Computed values

the gas-phase reaction Ir(C5Me5)(C2H4)2 + NH3 → Ir(NH2)(C2H4)2 + C5Me5H; ωB97M(2)//PBE0-D3(BJ) (remark: not checked against measurements); molar enthalpy of reaction, Δ_rH_m, at 298 K 269.3 kJ mol⁻¹
the gas-phase silylation Ir(MeCp)(cod) + SiH4 → Ir(SiH3)(cod) + MeCpH, MeCpH: 1-methylcyclopentadiene, cod: 1,5-cyclooctadiene; r2SCAN-D4//ωB97X-D3(BJ) (remark: not checked against measurements); H(products) − H(reactants) at 298 K 185.6 kJ mol⁻¹
gas-phase reaction Ru(CO)4 → Ru(CO)3 + CO; RPBE//PBE0-D3(BJ) (remark: not checked against measurements); 298 K enthalpy of reaction 153.3 kJ mol⁻¹
gas-phase reaction BH2N(CH3)2 → CH3NCH2 + BH3; optB88-vdW//PBE0-D3(BJ) (remark: not checked against measurements); 298 K enthalpy of reaction 252.8 kJ mol⁻¹